Simulation summary

diamond cubic Si in Fd-3m, Cd on Si's site, net spin 1 μB at charge -1 and 0 μB at charge -2 by HISS => mass-weighted displacement ΔQ between the charge states (-1/-2) 1.54 amu^½ Å, largest displacement of an atom between the charge states (-1/-2) 0.09 Å
N on O's site near the interface of amorphous HfO2 on amorphous InGa3Zn2O8, 5.5 Å into the amorphous HfO2 from interface 1, at a site bonded to 4 Hf by DFT-HSE06 (remark: one site in one model; includes a wider rearrangement of the stack; not converged with the cell's size; this method missed its lab check; includes rebonding) => mass-weighted displacement ΔQ between the charge states (+4/+2) 14.1 amu^½ Å
3C-SiC in F-43m, Cl on C's site, net spin 1 μB at charge +2 and 0 μB at charge +1 by DFT-HSE06 => mass-weighted displacement ΔQ between the charge states (+2/+1) 0.27 amu^½ Å, largest displacement of an atom between the charge states (+2/+1) 0.02 Å
aluminium nitride, B–vacancy complex (B$_{Al}$–V$_{N}$), total spin moment of 0 μB in the +3 charge state and 1 μB in the +2 charge state by DFT-r2SCAN => mass-weighted displacement ΔQ between the charge states (+3/+2) 3.04 amu^½ Å, largest displacement of an atom between the charge states (+3/+2) 0.40 Å
hexagonal lanthanum sesquioxide in #164, interstitial O, total spin moment of 0 μB in the 0 charge state and 1 μB in the -1 charge state, with a metastable structure in the -1 charge state by DFT-r2SCAN (remark: one charge is never the lowest (negative U); depends on the cell's size) => mass-weighted displacement ΔQ between the charge states (0/-1) 2.40 amu^½ Å, largest displacement of an atom between the charge states (0/-1) 0.09 Å
germanium, P–P complex (P$_{Ge}$–P$_{Ge}$), total spin moment of 0 μB in the +2 charge state and 1 μB in the +1 charge state by HISS (remark: the pair isn't bound at some charges) => mass-weighted displacement ΔQ between the charge states (+2/+1) 3.67 amu^½ Å, largest displacement of an atom between the charge states (+2/+1) 0.23 Å
magnesium monoxide, vanadium replacing Mg, total spin moment of 2 μB in the +1 charge state and 3 μB in the 0 charge state by DFT-HSE06 => mass-weighted displacement ΔQ between the charge states (+1/0) 1.08 amu^½ Å, largest displacement of an atom between the charge states (+1/0) 0.10 Å
interstitial H near the interfaces of the HfO$_{2}$/SiO$_{2}$/Si(001) structure, d = 1.3 Å on the amorphous HfO$_{2}$ side of interface 3 (second SiO$_{2}$/HfO$_{2}$ interface), 1-fold O-bonded in the +1 state, 2-fold Hf-bonded in the -1 state by DFT-HSE06 (remark: one site in one model; includes a wider rearrangement of the stack; not converged with the cell's size; this method missed its lab check; includes rebonding) => mass-weighted displacement ΔQ between the charge states (+1/-1) 17.3 amu^½ Å
cubic yttrium sesquioxide, Bi replacing Y, Y site with 6 O ligands, mean bond length 2.28 Å, net spin moment 1 μB when the charge is +1 and 0 μB when it is 0 by DFT-r2SCAN (remark: one charge is never the lowest (negative U)) => mass-weighted displacement ΔQ between the charge states (+1/0) 1.41 amu^½ Å, largest displacement of an atom between the charge states (+1/0) 0.11 Å
In_Hf point defect close to the interface of amorphous HfO$_{2}$ on amorphous InGaZn$_{4}$O$_{7}$, z = 1.1 Å into a-HfO$_{2}$ (z = 0 at interface 2), bonding neighbors: 6 O by DFT-HSE06 (remark: one site in one model; involves a charge at which the stack's own anions bond to each other; not converged with the cell's size; this method missed its lab check; includes rebonding) => mass-weighted displacement ΔQ between the charge states (+1/-1) 21.7 amu^½ Å
monoclinic gallium sesquioxide, N–H complex (N$_{O}$–H$_{i}$), 3-coordinate O site, mean O–Ga bond length 1.87 Å, spin-only moments 1 μB (charge +1) and 0 μB (charge 0), charge 0 in a higher-lying local minimum by DFT-HSE06 (remark: one charge is never the lowest (negative U)) => mass-weighted displacement ΔQ between the charge states (+1/0) 2.00 amu^½ Å, largest displacement of an atom between the charge states (+1/0) 0.20 Å
near-interface O vacancy at SiO$_{2}$ on fully relaxed Si$_{0.25}$Ge$_{0.75}$(001), z = 0.0 Å into a-SiO$_{2}$ (z = 0 at interface 1), bonding neighbors: 2 Si by DFT-HSE06 (remark: one site in one model; one charge is only metastable; this method missed its lab check; includes rebonding) => mass-weighted displacement ΔQ between the charge states (0/-2) 9.2 amu^½ Å